{"formula": "Fe6CoPt2Ni", "sg": "P4mm", "case": "(110) surface, 5.8 Å film", "xc": "PBEsol", "average DOS within approximately ±0.2 eV of the Fermi level [states/eV per atom]": 0.891, "maximum local spin moment [μB]": 3.189}
{"formula": "PdNi2", "sg": "Immm", "xc": "EAM (force field)", "Hill shear modulus [GPa]": 50.90, "Young's modulus (Voigt–Reuss–Hill average) [GPa]": 137.0, "polycrystalline Poisson's ratio ν (Hill average)": 0.345}
{"formula": "TiV2C2", "sg": "Immm", "case": "N_C defect, 25% N", "xc": "r²SCAN-L", "average DOS within approximately ±0.4 eV of the Fermi level [states/eV per atom]": 0.460}
{"formula": "Nb2MoCu", "sg": "P4/mmm", "case": "Cu_Nb^0 defect, 32-atom cell", "xc": "PBEsol", "average DOS within approximately ±0.4 eV of the Fermi level [states/eV per atom]": 0.763}
{"formula": "TiNiGa", "sg": "P-62m", "case": "(10-10) surface, 17.4 Å film", "xc": "r2SCAN", "surface energy per unit area [J/m²]": 2.37}
{"formula": "Pd6Ag2B", "sg": "Fm-3m", "case": "(111) surface, 13.9 Å film", "xc": "HSE06", "calculated band-gap energy [eV]": 0.00}
{"formula": "ordered Ba0.5Ca0.5Pb2", "sg": "Pnma", "xc": "HSE06", "enthalpy of formation [eV/atom]": -0.43}
{"formula": "Fe4PdNi5", "sg": "Pmmm", "xc": "r2SCAN", "remark": "doubtful: it includes the strain energy of another functional's geometry", "enthalpy of formation [eV/atom]": -0.08}
{"formula": "D022 tantalum trialuminide", "case": "Zr_Ta defect, 20% Zr", "xc": "OFR2", "average DOS within approximately ±0.4 eV of the Fermi level [states/eV per atom]": 0.222}
{"formula": "FeCo3Ni3", "sg": "P63/m", "case": "V_Co^0 defect, 28-atom cell", "xc": "r2SCAN", "average DOS within approximately ±0.4 eV of the Fermi level [states/eV per atom]": 0.726, "spin polarization P close to the Fermi level [%]": -62.97, "net magnetic moment of the simulation cell (spin only) [μB]": 39.62, "maximum local spin moment [μB]": 3.073}
{"formula": "Mo2RuNi", "case": "film, in (100) orientation,, about 8 Å thick ({110} on the underlying tetragonal axes), with Cu for the outermost Ni", "xc": "HSE06", "average DOS within approximately ±0.2 eV of the Fermi level [states/eV per atom]": 0.570}
{"formula": "HfZr2S2Te3Se", "sg": "Cm", "xc": "rVV10", "average DOS within approximately ±0.4 eV of the Fermi level [states/eV per atom]": 0.237, "Hill shear modulus [GPa]": 18.00, "Young's modulus (Voigt–Reuss–Hill average) [GPa]": 44.23, "polycrystalline Poisson's ratio ν (Hill average)": 0.229}
{"formula": "Sc3Rh", "sg": "Pnma", "case": "(010) surface, 4.2 Å film", "xc": "HSE12s", "remark": "doubtful: it includes the strain energy of another functional's geometry", "surface energy per unit area [J/m²]": 1.31}
{"formula": "ordered Mg0.5Zn0.5SiP2", "sg": "I-4", "xc": "HSE06", "direction-averaged hole mass m_h (harmonic mean) [m_e]": 0.333}
{"formula": "ordered Zr0.5Ti0.5SeTe", "case": "P_Te defect (site 4 of 4) in a sheet, 1 in 12", "xc": "r2SCAN", "E_vac − E_F [eV]": 5.38}
{"formula": "La2SnGe2", "sg": "P4/mbm", "xc": "r²SCAN+D3(BJ)", "average DOS within approximately ±0.4 eV of the Fermi level [states/eV per atom]": 0.428}
{"formula": "B20 ruthenium monosilicide", "case": "Co_Si defect, 1 in 16", "xc": "PET-OMat-S+D3(BJ) (machine-learned potential)", "substitution energy E_sub [eV]": 2.53}
{"formula": "V6PtNi", "sg": "Pm-3", "xc": "optB88-vdW", "average DOS within approximately ±0.4 eV of the Fermi level [states/eV per atom]": 1.281}
{"formula": "HfTiTe4", "sg": "P-3m1", "case": "As substituting for Te (site 2 of 4), 1 in 24", "xc": "r²SCAN+D3(BJ)", "average DOS within approximately ±0.4 eV of the Fermi level [states/eV per atom]": 0.313}
{"formula": "Ca4Ag2ZnGa", "sg": "R-3m", "case": "(11-20) surface, 7.7 Å film", "xc": "GAM", "remark": "doubtful", "average DOS within approximately ±0.2 eV of the Fermi level [states/eV per atom]": 0.854}
{"formula": "Cd2In2O5", "sg": "R3m", "case": "(11-20) surface, 3.5 Å film", "xc": "r2SCAN", "electron affinity (EA) [eV]": 4.66}
{"formula": "pyroxene-type iron metagermanate", "case": "(001) surface, 5.0 Å film", "xc": "r²SCAN+rVV10", "ionization potential [eV]": 4.89}
{"formula": "CuSn4", "sg": "Ccce", "xc": "PBEsol", "remark": "doubtful", "Hill shear modulus [GPa]": 17.63, "Young's modulus (Voigt–Reuss–Hill average) [GPa]": 48.27, "polycrystalline Poisson's ratio ν (Hill average)": 0.369, "aggregate compressional wave velocity V_P [km s⁻¹]": 3.331, "transverse sound velocity v_t of the polycrystalline aggregate [km s⁻¹]": 1.517, "θ_D from the mean sound velocity [K]": 178.1}
{"formula": "KRhTe2", "sg": "P-3m1", "case": "(10-10) surface, 10.6 Å film", "xc": "PBEsol", "surface energy per unit area [J/m²]": 0.48}
{"formula": "Nb6MoSn", "sg": "Pm-3", "case": "As_Sn defect, 1 in 4", "xc": "PET-OMAD-S (machine-learned potential)", "substitution energy E_sub [eV]": -0.81}
{"formula": "BaCo2N2", "sg": "I4/mcm", "case": "(101) surface, 10.0 Å film", "xc": "WC", "average DOS within approximately ±0.2 eV of the Fermi level [states/eV per atom]": 0.498}
{"formula": "ordered CdS0.2Se0.8", "sg": "I-4m2", "case": "(100) surface, 6.4 Å film", "xc": "SCAN+rVV10", "remark": "doubtful: it includes the strain energy of another functional's geometry", "surface energy per unit area [J/m²]": 0.49}
{"formula": "HfTi2Fe3Ir3Ga3", "sg": "Imm2", "xc": "r2SCAN", "calculated band-gap energy [eV]": 0.21}
{"formula": "NaCl-type magnesium selenide", "case": "Ga_Mg defect, 1 in 16", "xc": "r2SCAN", "substitution energy E_sub [eV]": 2.74}
{"formula": "Ga2TaSbO8", "sg": "Cmmm", "case": "V_O^0 defect (next to 1 Ga, 1 Sb and 1 Ta), 24-atom cell, from the pure elements", "xc": "PBEsol", "defect formation enthalpy ΔH_f [eV]": 3.36}
{"formula": "BaY3Ru", "sg": "Pmma", "case": "(001) surface, 13.3 Å film", "xc": "HISS", "E_vac − E_F [eV]": 2.72}
{"formula": "CsRbNaYCl6", "sg": "F-43m", "xc": "PBEsol", "Hill shear modulus [GPa]": 10.96, "Young's modulus (Voigt–Reuss–Hill average) [GPa]": 28.04, "max. Γ phonon freq. (computed cell) [cm-1]": 289.9, "polycrystalline Poisson's ratio ν (Hill average)": 0.279, "aggregate compressional wave velocity V_P [km s⁻¹]": 3.441, "transverse sound velocity v_t of the polycrystalline aggregate [km s⁻¹]": 1.904}